α-cristobalite SiO2(101) with 4.9 single silanols per nm², band of the O-H stretch of OH bonded to Ga and Si (one mode per cell) at the reacting site after the step Ga-O-H* + HfCl4 → Ga-O-HfCl3* + HCl (earlier: GaMe3 binds at O-H and loses Me as CH4, then H2O replaces the grafted group's Me with OH, releasing CH4 (twice)), 1.6 nm² cell; r2SCAN+rVV10 (remark: such values missed their lab check in r2SCAN+rVV10; the product may have lower forms); harmonic wavenumber 3724 cm-1; anharmonic wavenumber (Morse estimate) 3535 cm-1; harmonic wavenumber with D in place of H 2711 cm-1